DFT results

LaLuO₃ crystallized in a perovskite lattice, (001) film at -2% biaxial strain, space group P21/m by r2SCAN+rVV10 (remark: not checked against measurements; 4f levels left out) → calculated band gap 5.1 eV
gaseous GaMe(NHtBu), name: (tert-butylamido)(methyl)gallium by B2GP-PLYP-D3(BJ)//ωB97X-D3(BJ) (remark: not checked against measurements) → vertical ionization potential 7.13 eV, adiabatic ionization potential 5.81 eV, vertical electron affinity EA_v 0.70 eV, adiabatic electron affinity EA_ad 1.17 eV, E(neutral) − E(anion) at the anion's equilibrium geometry 1.52 eV
t-phase HfO₂ (space group P42/nmc) with 6.25 cation% In and 6.25 cation% Ta, stress-free, one quasi-random Hf28In2Ta2O64 cell by r²SCAN (remark: not checked against measurements) → shortest cell edge in the pseudocubic setting 5.068 Å, median of the three pseudocubic lattice parameters 5.070 Å, length of the longest pseudocubic cell edge 5.225 Å
Sn-O bond-breaking step in wet etching of a tin-oxo resist by aqueous HCl (cluster model Sn(CH₃)(OH)₂-OSn(OH)₂CH₃), 3 further explicit waters, etchant at 1 mol/L, its parts already together, a path on which the metal first binds the new group by B3LYP-D4/C-PCM (remark: this method missed its lab check; the metal has fewer neighbors than in many solids, so may react far more easily than its film; the metal may hold too few waters; ωB97M-V's barriers on metals are below measured ones; forms with a further bridge, which can be much lower, were left out) → G(top) − G(bottom) at 25 °C for the two points that set the ωB97M-V barrier 23.6 kJ/mol
all-amorphous HfO₂-on-InGaZn₄O₇ stack, model's 21 O atoms bonded to four Hf in the amorphous HfO2 in a stack by PBEsol on HSE06 geometries (remark: atoms' shifts narrowly missed their lab check; one small model of the interface; includes this model's interface dipole) → mean initial-state O 1s core-level shift (CLS), referenced to the average BE inside the a-InGaZn₄O₇ -0.68 eV, initial-state O 1s XPS shift (minimum, referenced to the average peak position inside the amorphous InGaZn₄O₇ film) -1.26 eV, highest initial-state O 1s CLS from the average line in the interior of the amorphous InGaZn₄O₇ -0.31 eV
GaAs (F-43m) with Si on 3.7% of the Ga sites (8.1×10²⁰ cm⁻³), periodic array of neutral dopants, at the undoped r2SCAN lattice, no spin-orbit coupling by LAK on r2SCAN geometries (remark: not checked against measurements) → height of the L valley above the bottom of the conduction band in the pure host 0.272 eV, Δ(EL − Ec) of the L conduction valley on doping 0.033 eV
Mo adatom on Al-terminated A15 Mo3Al(210), ideal cut, lowest-energy termination by PBEsol (remark: the same calculation in r2SCAN missed its lab check on pure metals' adatoms; this ideal face wouldn't be stable in equilibrium) → activation energy for migration along [001] 1.45 eV, sum of formation and migration energies for diffusion along [001], stoichiometric composition at 300 °C 1.88 eV
gaseous ScF3, name: scandium trifluoride by r2SCAN-D4//ωB97X-D3(BJ) → adiabatic ionization potential 12.58 eV
otherwise H-saturated Si(001)(2×1), reaction SiH2Cl2(g) → SiH2Cl* + Cl* (dissociative adsorption; SiH2Cl goes to the Si atom and Cl to the Ge atom) at neighbouring atoms of two dimers in one row (bare Si and bare Ge), 2.36 nm² cell by RPBE//r2SCAN+rVV10 (remark: not checked against measurements) → E_ads of the unreacted molecule (negative = bound) 0.24 eV, ΔE_rxn from the separated reactants to the product -1.27 eV, E_rxn at the most stable site found (product vs. separated reactants) -1.61 eV
amorphous In-Ga-O with In:Ga = 1:5, O atom (bonded to 3 Ga; 3.49 Å from the defect) at an O vacancy holding two H (charge +2; as one H on metal and a hydroxyl; the missing O was bonded to 3 Ga; nearest metals Ga at 2.0 Å, Ga at 2.2 Å, Ga at 2.6 Å, Ga at 3.2 Å and Ga at 3.4 Å) by HSE06 on r2SCAN geometries (remark: such values missed their lab check; a learned potential made the glass) → C_Q(¹⁷O) 6.96 MHz
gas-phase Al(CH₃)₂Cl + SiH₂ → Al(SiH₂Cl)(CH₃)₂ insertion intermediate, singlet, with both the old and the new bonds by r2SCAN-D4//ωB97X-D3(BJ) (remark: not checked against measurements) → H_rel (298 K, separated reactants as zero) -164.9 kJ/mol
beta-silicon nitride [P6₃/m], point defect Pb_Si, net spin 0 μB at charge 0 and 1 μB at charge -1 by r²SCAN (remark: one charge is never the lowest (negative U)) → mass-weighted atomic displacement between the relaxed 0 and -1 charge states 1.73 amu^½ Å, maximum atomic displacement between charge states 0 and -1 0.17 Å
monoclinic ZrO2 [P21/c], Cr on Zr's site, net spin 1 μB at charge +1 and 2 μB at charge 0 by r²SCAN (remark: the host also self-traps holes; from an extrapolated curve; such barriers missed their lab check, and real ones can be far lower) → height of the crossing point above the initial-state minimum in the configuration coordinate diagram, hole capture at q = 0 0.02 eV, Marcus activation energy for hole capture by the defect in charge state 0 0.03 eV
the gas-phase reaction Be(OEt)2 → Be(OH)(OEt) + C2H4 by CCSD(T)//PBE0-D3(BJ) (remark: not checked against measurements) → heat of reaction at 298 K (ΔH, negative if exothermic) 45.3 kJ/mol
low-density non-crystalline InGaZnO₄ (mass density 5.53 g/cm³), O atom (bonded to 1 In and 2 Ga; 3.63 Å from the defect) at interstitial H (charge -1; as a hydroxyl; nearest metals In at 2.6 Å, Ga at 2.6 Å, Ga at 3.1 Å, In at 3.3 Å and Ga at 3.4 Å) by r²SCAN (remark: such values missed their lab check; a learned potential made the glass; metals trap two of the electrons, and in HSE06 such forms are almost never as stable as charge +1) → C_Q(¹⁷O) 5.01 MHz, EFG asymmetry parameter η 0.78
CH₃Cl/Ir(111) adsorption system by rev-vdW-DF2 (remark: this method missed its lab check on binding energies) → free energy of adsorption with harmonic vibrational contributions at 200 °C and 10 Pa 0.54 eV, free energy of adsorption with harmonic vibrational contributions at 300 °C and 10 Pa 0.76 eV, free energy of adsorption with harmonic vibrational contributions at 400 °C and 10 Pa 0.97 eV